Substitutional Cl on the Se site in InSbSe in Pm, monoclinic (1b lattice site, (x, y, z) = (0.08, 0.5, 0.81), growth limit where this defect forms most easily) was studied in r2SCAN+rVV10 with HSE06 band edges, where its defect formation energy of the +1 charge state for EF at the valence band edge equals 0.16 eV, its defect formation energy of the 0 charge state for EF at the valence band edge equals 1.40 eV and its defect formation energy of the -1 charge state for EF at the valence band edge equals 2.18 eV.